ZnCsH$_{3}$ [P2$_{1}$/c]; r2SCAN; hole eff. mass (c direction): 0.70 m0; effective mass of holes in the b direction: 1.4 m0; m$_{h}$* normal to the bc plane: 6.8 m0
CsTlGeO4 [P21/m]; r2SCAN; effective mass of holes in the b direction: 1.1 m0; hole effective mass along [100]: 9.4 m0
VO$_{3}$H$_{2}$ [C2/c]; r²SCAN+U+rVV10; m$_{h}$* (2° from c): 4.0 m0; valence-band hole effective mass at an angle of 2° to the reciprocal axis a*: 17 m0; effective mass of holes in the b direction: 26 m0
CsS$_{2}$O$_{4}$ [P2$_{1}$/c]; r2SCAN; hole eff. mass (c direction): 3.9 m0; effective mass of holes in the b direction: 20 m0
Ba$_{6}$As$_{2}$PCl$_{3}$ [C2/m]; r²SCAN+rVV10; effective mass of holes at 6° to the a-axis: 3.2 m0; effective mass of holes in the b direction: 3.6 m0; m$_{h}$ at 6° to the (001) plane normal: 16 m0
Cr$_{2}$Ba$_{3}$SbO$_{9}$ [Ama2]; r²SCAN+U; hole eff. mass (c direction): 4.8 m0; effective mass of holes in the b direction: 6.4 m0; hole effective mass along [100]: 20 m0
C$_{14}$H$_{9}$ClN$_{4}$O$_{2}$ [P2$_{1}$]; r²SCAN+rVV10; effective mass of holes in the b direction: 2.1 m0; hole effective mass along [100]: 3.6 m0
RuKAsO$_{6}$ [P312]; r2SCAN; valence-band hole effective mass within the ab plane: 1.4 m0; hole eff. mass (c direction): 8.0 m0
AgLiCl$_{2}$ [P$\bar{4}$m2]; r2SCAN; valence-band hole effective mass within the ab plane: 3.2 m0; hole eff. mass (c direction): 4.2 m0
VYO$_{3}$ [Imma]; r²SCAN+U; hole effective mass along [100]: 5.0 m0; hole eff. mass (c direction): 5.6 m0; effective mass of holes in the b direction: 22 m0
Bi$_{5}$O$_{7}$F [C2/m]; r²SCAN+rVV10; effective mass of holes in the b direction: 1.1 m0
Rb2Be3Se4 [Ibam]; r2SCAN; hole effective mass along [100]: 0.98 m0; effective mass of holes in the b direction: 1.3 m0; hole eff. mass (c direction): 8.1 m0
GaCeTe$_{2}$ [P2$_{1}$/m]; r²SCAN+rVV10; hole effective mass at 6° from [10$\bar{1}$]: 16 m0; hole effective mass at 15° from [101]: 22 m0; effective mass of holes in the b direction: 25 m0
Ga$_{2}$MgO$_{4}$ [R3m]; r2SCAN; valence-band hole effective mass within the ab plane: 4.4 m0; hole eff. mass (c direction): 4.0 m0
Cs2CrH4F10 [P21/c]; r²SCAN+U; m$_{h}$* (13° from c): 46 m0
MgSnSe2 [R-3m]; r2SCAN; valence-band hole effective mass within the ab plane: 0.54 m0; hole eff. mass (c direction): 0.16 m0